| Crystal | System | Theory | Remark | Result |
|---|---|---|---|---|
| thermal atomic layer deposition of MoSi2 on the Si-terminated (10-11) surface of hexagonal MoSi2 using sequential Mo(CO)6, SiH4 and H2 pulses | doses: 10 Pa for 2 s then 100 Pa for 10 s then 100 Pa for 10 s, with 5 s purges | a mean-field microkinetic model on r2SCAN+rVV10//rev-vdW-DF2 (worse than guessing on published processes) | this model missed its lab check; the model has no sink for the precursor's carbon, so any that stays limits growth; no growth of MoSi2; that may be false, as this functional puts deposition too far uphill | net Mo growth per cycle (100 °C) 0.00 atoms/nm²; net Si growth per cycle (100 °C) 0.00 atoms/nm²; net Mo growth per cycle (200 °C) 0.00 atoms/nm²; net Si growth per cycle (200 °C) 0.00 atoms/nm²; net Mo growth per cycle (300 °C) 0.00 atoms/nm²; net Si growth per cycle (300 °C) 0.00 atoms/nm² |
| Mo5Si3 film grown by thermal ALD from sequential Mo(CO)6 and SiH3Cl exposures, in that order, on Si-terminated Mo5Si3(110) | doses: 10 Pa for 2 s then 100 Pa for 10 s, with 5 s purges | a mean-field microkinetic model on rev-vdW-DF2 (worse than guessing on published processes) | this model missed its lab check; growth from the precursor alone may be false; the model has no sink for the precursor's carbon, so any that stays limits growth; some by-products' volatility is assumed; no growth of Mo5Si3; that may be false, as this functional puts deposition too far uphill | net Mo growth per cycle (300 °C) 0.046 atoms/nm²; net Si growth per cycle (300 °C) 0.093 atoms/nm²; net Mo growth per cycle (400 °C) 0.11 atoms/nm²; net Si growth per cycle (400 °C) 0.22 atoms/nm² |
| thermal ALD recipe for Mo on Mo(110) that doses Mo((CH3)3CN)2Cl2 before N2H4 | doses: 10 Pa for 2 s then 100 Pa for 10 s, with 5 s purges | a mean-field microkinetic model on rev-vdW-DF2 (worse than guessing on published processes) | this model missed its lab check; the model has no sink for the precursor's carbon, so any that stays limits growth; saturation is unsure, as dense layers rebuild the surface; no growth of Mo, with solid C favoured; that may be false, as this functional puts deposition too far uphill | net Mo growth per cycle (100 °C) 0.00 atoms/nm²; net Mo growth per cycle (200 °C) 0.00 atoms/nm² |
| thermal ALD of Mo2N by sequential MoO2Cl2 and then (CH3)3CNH2 exposures on Mo/N-terminated β-phase Mo2N(001) | doses: 10 Pa for 2 s then 100 Pa for 10 s, with 5 s purges | a mean-field microkinetic model on rev-vdW-DF2 (worse than guessing on published processes) | this model missed its lab check; the model lacks some of a nitride's states, so a lack of growth may be false; no growth of Mo2N, with solid MoO2 favoured; that may be false, as this functional puts deposition too far uphill | net Mo growth per cycle (400 °C) 0.00 atoms/nm²; net N growth per cycle (400 °C) 0.00 atoms/nm² |